Computed values

Within WC, antiperovskite Y3SnC is found to have a calculated Eg of 0.0 eV.
Al1 Mo4 Ti1 W2 (R3m, #160) (R3m ordered phase, 50% dissimilar pairs) was studied in optB88-vdW, where its calculated Eg equals 0.0 eV.
Ca1 Cd1 O1 S1 (P6_3mc, #186) (uniaxial strain ∥ [0001]: +1.5%, transverse dimensions constant) was studied in HSE, where its calculated Eg equals 2.7 eV.
Within r2SCAN+D3(BJ), Nb4 S7 Te1 (P3m1, #156) (+3.38% [11-20]/[0001] shear strain) is found to have a calculated Eg of 0.0 eV.
Within HSEsol, a 2D sheet of Cl3 V1 is found to have a calculated Eg of 2.4 eV.
Within HSE, Pt1 S4 W1 (R-3m, #166) (using the PtWSe4 cell parameters) is found to have a calculated Eg of 0.0 eV.
Within GW (G0W0 from HSE06), Ag4 Br1 Cl2 I1 (Aem2, #39) is found to have a calculated Eg of 2.8 eV.
Within LDA+U, Ba2 Ir1 O6 Pd1 (Fm-3m, #225) (using the Ba2IrNiO6 cell parameters) is found to have a calculated Eg of 0.0 eV.
Np1 Sb1 Te1 (P4/nmm, #129) was studied in HSE03, where its calculated Eg equals 0.0 eV.
Within r²SCAN, Cu4 N12 O1 P6 (I-43m, #217) is found to have a calculated Eg of 0.0 eV.
Ba1 O6 Ru1 Ti1 (P-31m, #162) (at 3 GPa) was studied in OFR2, where its calculated Eg equals 0.0 eV.
Al3 Ga1 In6 P10 (Pm, #6) was studied in r2SCANh, where its calculated Eg equals 2.0 eV.
Within HSE, Mo4 Nb1 V1 (P2_1/m, #11) (biaxially strained by +1.2% in the (001) plane) is found to have a calculated Eg of 0.0 eV.
Within HSE, Bi3 Cu1 Ge2 (Cc, #9) (at 1 GPa) is found to have a calculated Eg of 0.0 eV.
Within LDA, F2 O1 P2 Sr2 Ti2 (I4/mmm, #139) is found to have a calculated Eg of 0.0 eV.
As2 Fe1 Hf4 Zr2 (Amm2, #38) (uniaxial strain ∥ [010]: -3%, transverse dimensions constant) was studied in r²SCAN, where its calculated Eg equals 0.0 eV.
Within r²SCAN, Ru2 Si1 (Fm-3m, #225) is found to have a calculated Eg of 0.0 eV.
Au1 Ca2 Pt1 (Amm2, #38) was studied in HSE, where its calculated Eg equals 0.0 eV.
C3H3BrO2 (Cmc2_1, #36) (at 3 GPa) was studied in DD-r2SCANH, where its calculated Eg equals 5.2 eV.
Ge1 Mn2 Pd4 Si1 (Amm2, #38) (spin-polarized, FM) was studied in MS-B86bl, where its calculated Eg equals 0.0 eV.
Co1 Mg1 Ni3 O8 (R-3m, #166) (under biaxial strain of +3% in the (11-20) plane, other dimensions fixed) was studied in HSE, where its calculated Eg equals 0.0 eV.
Within GGA-PBEsol, B1 Ga1 Zr2 (R-3m, #166) (biaxially strained by -1% in the (11-20) plane) is found to have a calculated Eg of 0.0 eV.
Within AM05+U, Am1 Cl1 O1 (P4/nmm, #129) (+0.75% [110] uniaxial strain) is found to have a calculated Eg of 1.7 eV.
Within GGA-PBEsol, Co5 Ta3 (Cmmm, #65) (at 16 GPa) is found to have a calculated Eg of 0.0 eV.
S4 Ti1 W1 (P-6m2, #187) was studied in PBEsol+DMFT, where its calculated Eg equals 0.0 eV.
Mn8 Nb3 Zn1 (P3m1, #156) was studied in GGA-PBEsol, where its calculated Eg equals 0.0 eV.
Cu3 Nb2 Ru1 (P6_3/mmc, #194) was studied in r²SCAN, where its calculated Eg equals 0.0 eV.
Sc2Ge2O7 (C2/m) (at 9 GPa) was studied in HSE, where its calculated Eg equals 6.7 eV.
Within PBEsol+SOC, Sc2AsTe (P63/mmc) is found to have a calculated Eg of 0.0 eV.
Au1 S2 Sb1 (Pnma, #62) (at 3 GPa) was studied in HSE, where its calculated Eg equals 1.5 eV.
Within M06-SX, S1 Te2 Zn3 (P3m1, #156) is found to have a calculated Eg of 1.3 eV.
Ca1 O6 Pb2 Ru1 (R3, #146) (R3 ordered phase, 43% dissimilar pairs) was studied in GGA-PBEsol, where its calculated Eg equals 0.0 eV.